In4AsSb3 (space group I-42m), neutral In-on-Sb antisite (site 2 of 2), 32-atom cell, from the pure elements by r2SCAN+SOC (remark: doubtful: it includes the strain energy of another functional's geometry) -> formation enthalpy 1.13 eV
Cs$_{2}$SrMgBi$_{2}$ (space group P-4m2), neutral Sr-on-Cs antisite defect ($\mathrm{Sr_{Cs}}$), 24-atom cell, from the pure elements by PET-OMat-S (machine-learned potential) -> formation enthalpy 0.14 eV
Si$_{2}$C$_{3}$ (space group Cm), neutral C monovacancy ($\mathrm{V_{C}}$) (site 3 of 6), 50-atom cell, Si-rich by rVV10 (remark: doubtful: it includes the strain energy of another functional's geometry) -> formation enthalpy 3.74 eV
KNa$_{2}$Cu$_{3}$P$_{2}$ (space group R-3m), neutral P monovacancy ($\mathrm{V_{P}}$), 32-atom cell, from the pure elements by PBEsol -> formation enthalpy 2.94 eV
CuGa$_{4}$AlTe$_{8}$ (space group P-42m), neutral Cu-on-Ga antisite defect ($\mathrm{Cu_{Ga}}$), 28-atom cell, from the pure elements by PET-OMAD-S+D3(BJ) (machine-learned potential) -> formation enthalpy 1.02 eV
LaTaN2O (space group Pmc21), neutral Ta vacancy, 40-atom cell, from the pure elements by MACE-MPA-0 (machine-learned potential) -> formation enthalpy 10.96 eV
Sc$_{3}$Sb$_{2}$S (space group P-3m1), neutral Sb-on-Sc antisite defect ($\mathrm{Sb_{Sc}}$) (next to 6 Sb), 24-atom cell, from the pure elements by PET-OMat-S (machine-learned potential) -> formation enthalpy 3.11 eV
Mo$_{3}$Ni (space group Pm-3n), neutral Ni monovacancy ($\mathrm{V_{Ni}}$), 32-atom cell, Mo-rich by PBEsol -> formation enthalpy 2.98 eV